Simulation summary

Q: What does optPBE-vdW give for Cl4In2Zn (space group No. 12)?
A: The Hill shear modulus is 6.75 GPa, the Hill-averaged Young's modulus is 17.51 GPa and the ν_VRH is 0.297.

Q: What does PET-OMat-S (machine-learned potential) give for Cd2RuTa3 (space group No. 123)?
A: The Hill shear modulus is 54.34 GPa, the Hill-averaged Young's modulus is 144.5 GPa, the elastic constant C11 is 246.1 GPa, the elastic constant C12 is 95.82 GPa, the elastic constant C13 is 113.2 GPa and the elastic constant C33 is 158.2 GPa.

Q: What does PET-MAD-S 1.6 (machine-learned potential) give for AlAs2Ga5P4 (space group No. 156)?
A: The Hill shear modulus is 45.41 GPa, the Hill-averaged Young's modulus is 112.8 GPa, the elastic constant C11 is 138.3 GPa, the elastic constant C12 is 47.43 GPa, the elastic constant C13 is 26.64 GPa and the elastic constant C33 is 177.2 GPa.

Q: What does MACE-MPA-0 (machine-learned potential) give for AgGaSTe (space group I212121)?
A: The Hill shear modulus is 12.32 GPa, the Hill-averaged Young's modulus is 33.66 GPa, the ν_VRH is 0.366, the isotropic aggregate VP is 3.334 km s⁻¹, the speed of sound (shear waves, polycrystal) is 1.533 km s⁻¹ and the θD from the mean sound velocity is 172.1 K.

Task: estimate the DFT (PBEsol) result for BaBe2N2 (space group I4/mcm).
Answer: Hill shear modulus 62.43 GPa, Hill-averaged Young's modulus 156.3 GPa, elastic constant C11 234.1 GPa, elastic constant C12 140.0 GPa and elastic constant C13 33.67 GPa

Task: estimate the SevenNet-0 (machine-learned potential) result for InN2Ti4Zn (space group No. 187).
Answer: Hill shear modulus 52.47 GPa, Hill-averaged Young's modulus 138.7 GPa, elastic constant C11 190.2 GPa, elastic constant C12 89.87 GPa, elastic constant C13 95.19 GPa and elastic constant C33 228.5 GPa

Q: What does PET-OMAD-S (machine-learned potential) give for half-Heusler GeNiTi (space group No. 216)?
A: The Hill shear modulus is 82.61 GPa, the Hill-averaged Young's modulus is 209.2 GPa, the elastic constant C11 is 249.9 GPa, the elastic constant C12 is 98.46 GPa, the elastic constant C44 is 87.57 GPa and the frequency of the highest optical mode at Γ in the computed cell is 298.6 cm⁻¹.

Task: estimate the rigid-ion Morse (force field) result for CaO8SnSrTi2 (space group No. 8) (remark: doubtful: the cell is unstable against strain in DFT).
Answer: Hill shear modulus 39.77 GPa, Hill-averaged Young's modulus 106.7 GPa, ν_VRH 0.341, isotropic aggregate VP 6.145 km s⁻¹, speed of sound (shear waves, polycrystal) 3.016 km s⁻¹ and θD from the mean sound velocity 421.1 K

Task: estimate the DFT (PBEsol) result for Ag2GaInSe3Te (space group No. 1).
Answer: Hill shear modulus 16.10 GPa, Hill-averaged Young's modulus 43.90 GPa, frequency of the highest optical mode at Γ in the computed cell 229.3 cm⁻¹, energy of mixing ΔE_mix (reference states: Ag2In2TeSe3 and Ag2Ga2TeSe3, both in space group C2) 0.996 meV atom⁻¹, ν_VRH 0.363 and isotropic aggregate VP 3.577 km s⁻¹

Task: estimate the DFT (PBEsol) result for Be4CdSSe4 (space group No. 119).
Answer: Hill shear modulus 40.86 GPa, Hill-averaged Young's modulus 103.9 GPa, elastic constant C11 137.9 GPa, elastic constant C12 28.44 GPa and elastic constant C13 55.97 GPa

Task: estimate the SevenNet-l3i5 (machine-learned potential) result for Cu3Ta (space group No. 221).
Answer: Hill shear modulus 43.36 GPa, Hill-averaged Young's modulus 118.9 GPa, elastic constant C11 192.3 GPa, elastic constant C12 135.1 GPa, elastic constant C44 57.30 GPa and ν_VRH 0.371

Task: estimate the SevenNet-l3i5 (machine-learned potential) result for AgRb3Te (space group No. 176).
Answer: Hill shear modulus 2.61 GPa, Hill-averaged Young's modulus 7.42 GPa, elastic constant C11 16.77 GPa, elastic constant C12 15.89 GPa, elastic constant C13 10.14 GPa and elastic constant C33 38.66 GPa

Q: What does PET-OMAD-S (machine-learned potential) give for K4SSe3 (space group No. 156)?
A: The Hill shear modulus is 9.15 GPa, the Hill-averaged Young's modulus is 23.00 GPa, the frequency of the highest optical mode at Γ in the computed cell is 346.6 cm⁻¹, the energy of mixing ΔE_mix (reference states: KS and KSe, both in space group P63/mmc) is 5.757 meV atom⁻¹, the ν_VRH is 0.257 and the isotropic aggregate VP is 3.176 km s⁻¹.

Q: What does PET-OMAD-S (machine-learned potential) give for Br5Cd2ClSr (space group No. 8)?
A: The Hill shear modulus is 6.42 GPa, the Hill-averaged Young's modulus is 15.76 GPa, the ν_VRH is 0.228, the isotropic aggregate VP is 2.049 km s⁻¹, the speed of sound (shear waves, polycrystal) is 1.216 km s⁻¹ and the θD from the mean sound velocity is 126.6 K.

Task: estimate the SevenNet-l3i5 (machine-learned potential) result for Ge2LaMgZn2 (space group No. 164).
Answer: Hill shear modulus 18.58 GPa, Hill-averaged Young's modulus 50.54 GPa, elastic constant C11 109.0 GPa, elastic constant C12 59.50 GPa, elastic constant C13 51.45 GPa and elastic constant C33 54.50 GPa

Task: estimate the MACE-MPA-0 (machine-learned potential) result for Ge3SiTi4Y4 (space group No. 107).
Answer: Hill shear modulus 54.19 GPa, Hill-averaged Young's modulus 133.6 GPa, frequency of the highest optical mode at Γ in the computed cell 269.7 cm⁻¹, energy of mixing ΔE_mix (reference states: YTiGe and YTiSi, both in space group P4/nmm) 0.540 meV atom⁻¹, ν_VRH 0.233 and isotropic aggregate VP 5.423 km s⁻¹